DFT results

Formula & Space group & Functional & Result \\
\hline
tetragonal ScMnRh$_2$ & P4/mmm & r2SCAN & Sc 3d projected DOS at the Fermi level (states/eV per Sc atom) 0.28; Mn 3d projected DOS at the Fermi level (states/eV per Mn atom) 0.25; Rh 4d projected DOS at the Fermi level (states/eV per Rh atom) 0.20 \\
monoclinic La$_4$Co$_4$Ga & C2/m & r2SCAN & La 5d projected DOS at the Fermi level (states/eV per La atom) 0.69; La 4f projected DOS at the Fermi level (states/eV per La atom) 0.085; Co 3d projected DOS at the Fermi level (states/eV per Co atom) 0.51; Ga 4s projected DOS at the Fermi level (states/eV per Ga atom) 0.035; Ga 4p projected DOS at the Fermi level (states/eV per Ga atom) 0.42 \\
tetragonal Ti$_3$Cu$_2$ & I4/mmm & r2SCAN & Ti 3d projected DOS at the Fermi level (states/eV per Ti atom) 1.40; Cu 3d projected DOS at the Fermi level (states/eV per Cu atom) 0.084 \\
tetragonal CrNi$_9$Sb$_2$ & P4/mmm & r2SCAN & Cr 3d projected DOS at the Fermi level (states/eV per Cr atom) 1.58; Ni 3d projected DOS at the Fermi level (states/eV per Ni atom) 0.68; Sb 5s projected DOS at the Fermi level (states/eV per Sb atom) 0.022; Sb 5p projected DOS at the Fermi level (states/eV per Sb atom) 0.27 \\
orthorhombic ScFeSi$_2$ & Cmce & r2SCAN & Sc 3d projected DOS at the Fermi level (states/eV per Sc atom) 0.44; Fe 3d projected DOS at the Fermi level (states/eV per Fe atom) 0.69; Si 3p projected DOS at the Fermi level (states/eV per Si atom) 0.17 \\
Ba2RhSbO6 & Fm-3m & r2SCAN & Ba 5d projected DOS at the Fermi level (states/eV per Ba atom) 0.014; Rh 4d projected DOS at the Fermi level (states/eV per Rh atom) 0.99; Sb 5s projected DOS at the Fermi level (states/eV per Sb atom) 0.022; Sb 5p projected DOS at the Fermi level (states/eV per Sb atom) 0.002; O 2p projected DOS at the Fermi level (states/eV per O atom) 0.13 \\
orthorhombic NiRh$_3$As$_2$ & Ibam & r2SCAN & Ni 3d projected DOS at the Fermi level (states/eV per Ni atom) 0.44; Rh 4d projected DOS at the Fermi level (states/eV per Rh atom) 0.56; As 4s projected DOS at the Fermi level (states/eV per As atom) 0.048; As 4p projected DOS at the Fermi level (states/eV per As atom) 0.15 \\
tetragonal Y$_2$Ni$_4$Ga$_3$Sn & P$\bar{4}$m2 & r2SCAN & Y 4d projected DOS at the Fermi level (states/eV per Y atom) 0.69; Ni 3d projected DOS at the Fermi level (states/eV per Ni atom) 0.61; Ga 4s projected DOS at the Fermi level (states/eV per Ga atom) 0.042; Ga 4p projected DOS at the Fermi level (states/eV per Ga atom) 0.43; Sn 5s projected DOS at the Fermi level (states/eV per Sn atom) 0.019; Sn 5p projected DOS at the Fermi level (states/eV per Sn atom) 0.33 \\
Zr6Co16Ge7 & Fm-3m & r2SCAN & Zr 4d projected DOS at the Fermi level (states/eV per Zr atom) 0.39; Co 3d projected DOS at the Fermi level (states/eV per Co atom) 0.43; Ge 4s projected DOS at the Fermi level (states/eV per Ge atom) 0.008; Ge 4p projected DOS at the Fermi level (states/eV per Ge atom) 0.17 \\
orthorhombic Co$_5$Ga$_3$Ge$_2$ & Cmcm & r2SCAN & Co 3d projected DOS at the Fermi level (states/eV per Co atom) 0.78; Ga 4s projected DOS at the Fermi level (states/eV per Ga atom) 0.038; Ga 4p projected DOS at the Fermi level (states/eV per Ga atom) 0.16; Ge 4s projected DOS at the Fermi level (states/eV per Ge atom) 0.024; Ge 4p projected DOS at the Fermi level (states/eV per Ge atom) 0.21 \\
tetragonal Fe$_2$AuAl$_3$ & P4/mmm & r2SCAN & Fe 3d projected DOS at the Fermi level (states/eV per Fe atom) 1.01; Au 5d projected DOS at the Fermi level (states/eV per Au atom) 0.066; Al 3p projected DOS at the Fermi level (states/eV per Al atom) 0.15 \\
monoclinic Mn$_3$CoP$_4$ & Pm & r2SCAN & Mn 3d projected DOS at the Fermi level (states/eV per Mn atom) 0.37; Co 3d projected DOS at the Fermi level (states/eV per Co atom) 0.30; P 3p projected DOS at the Fermi level (states/eV per P atom) 0.070 \\